Q: What does PBEsol give for BiFeO3 (space group R3m) (at 8 GPa)?
A: The electronic density of states near the Fermi level (within about 0.2 eV) is 0.562 states/eV per atom, the spin polarization around the Fermi energy is -67.83 % and the largest local magnetic moment (spin contribution) is 2.346 μ_B.
Measurements on BiFeO3 (perovskite, R3c) at ambient pressure find an ordered moment of 3.7 μB (for Fe, neutron diffraction).

Task: estimate the vdW-DF-cx result for BiRuO3 (space group R3c) (-2.4% biaxial strain in the (0001) plane).
Answer: electronic density of states near the Fermi level (within about 0.2 eV) 0.755 states/eV per atom